1. SiO₂ layer on the (001) surface of silicon, Si atom (bonded to 3 O at 1.63 to 1.64 Å and 1 Si at 2.42 Å; 1.4 Å from the defect's centre; 3.9 Å into the amorphous SiO2 from the interface) at an O vacancy (charge 0; 3.1 Å into the amorphous SiO2 from the interface) in a stack: HSE06 ΔSCF (remark: atoms' shifts narrowly missed their lab check; one small model of the interface; the frozen core made Si's shifts 12% too large in test molecules; includes this model's interface dipole) core-level Si 2p binding-energy shift (relative to the mean line inside the Si without the defect) 3.40 eV